Computed values

RuCl₂F [#71] was studied in HSE06, where its calculated VBM–CBM gap equals 1.30 eV. Mg₂ZnSeS₂ [#36] was studied in GW (G0W0@r²SCAN), where its calculated VBM–CBM gap equals 4.56 eV. Within HSE06, CdSnSbAs [#160] is found to have a calculated VBM–CBM gap of 0.00 eV. Within HSE06, ZrCoZnIn [#216] is found to have a calculated VBM–CBM gap of 0.00 eV. Within HSE06, C₁₀H₁₀N₂S₆ [#2] is found to have a calculated VBM–CBM gap of 1.29 eV. CsRbNaBi [#164] was studied in r²SCAN+rVV10, where its calculated VBM–CBM gap equals 0.40 eV. Within r2SCAN, Pd₃Pt₃In₂ [#47] is found to have a calculated VBM–CBM gap of 0.00 eV. La₃YN₄ [#221] was studied in HSE06, where its calculated VBM–CBM gap equals 0.64 eV. Within r2SCAN, HfWMn [#74] is found to have a calculated VBM–CBM gap of 0.00 eV. Within HSE06, Na₆OSe₂ [#164] is found to have a calculated VBM–CBM gap of 2.52 eV. BeInAlSe₄ [#82] was studied in HSE06, where its calculated VBM–CBM gap equals 2.61 eV. calcium ferrite (CaFe₂O₄) [#141] was studied in r²SCAN+U, where its calculated VBM–CBM gap equals 2.45 eV. In experiments on CaFe2O4 (Pnma), the band gap is 1.9 eV (p-type).